* chlorine-passivated Si(100)-2×1 surface with a single Cl on every dimer atom, surface Si atom (bonded to 3 Si, and to I of the adsorbate; 1.9 Å below the adsorbate-free surface's top heavy atom) beside reacted TiI4 (split into ClI3Ti (with Cl from the slab, with no bond to the surface) and I (on Si)), surface coverage 0.85 nm⁻²: r²SCAN ΔSCF on r²SCAN+rVV10 geometries (remark: its lab check passed, but had no case like this; other products may be lower) core-level Si 2p3/2 binding energy (from the vacuum level of the adsorbate-free surface, calibrated to one measured line) 105.54 eV, core-level Si 2p3/2 binding-energy shift (relative to the substrate's own line) 0.62 eV, initial-state part of the Si 2p3/2 shift (relative to the substrate's own line) 0.51 eV, final-state (screening) part of the Si 2p3/2 shift (relative to the substrate's own line) 0.11 eV
* (100)-oriented Si0.5Ge0.5 in the 2×1 dimer reconstruction with one chemisorbed H at every dimer atom, Si atom (in Cl3Si; bonded to 3 Cl, and to Si of the surface) of the adsorbed product of the step Si-H* + SiCl4 → Si-SiCl3* + HCl, surface coverage 0.82 nm⁻²: HSE06 ΔSCF on r²SCAN+rVV10 geometries (remark: its lab check passed, but had no case like this; one random arrangement of the alloy; the product may have lower forms) core-level Si 2p3/2 binding energy (from the vacuum level of the adsorbate-free surface, calibrated to one measured line) 107.05 eV, core-level Si 2p3/2 binding-energy shift (relative to the substrate's own line) 3.05 eV
* bare monoclinic HfO2(-111), Si atom (bonded to 3 H and N; one of 2 alike) of intact adsorbed trisilylamine, coverage 0.76 per nm²: PBEsol ΔSCF on r²SCAN+rVV10 geometries (remark: its lab check passed, but had no case like this; at best metastable, as a reacted form is lower) core-level Si 2p3/2 binding energy (from the vacuum level of the adsorbate-free surface, calibrated to one measured line) 106.37 eV
* dried amorphous SiO2 surface with strained, exposed Si and a free OH density of 1.4 nm⁻², Si atom (bonded to H and 3 N) of intact adsorbed SiH(NMe2)3, surface coverage 0.69 nm⁻²: r²SCAN ΔSCF on r²SCAN+rVV10 geometries (remark: its lab check passed, but had no case like this; one small patch, and a learned potential made the glass; the surface is metastable, as it has a lower form; at best metastable, as a reacted form is lower) core-level Si 2p3/2 binding energy (from the vacuum level of the adsorbate-free surface, calibrated to one measured line) 107.52 eV, core-level Si 2p3/2 binding-energy shift (relative to the substrate's own line) -1.29 eV, initial-state part of the Si 2p3/2 shift (relative to the substrate's own line) -0.80 eV, final-state (screening) part of the Si 2p3/2 shift (relative to the substrate's own line) -0.49 eV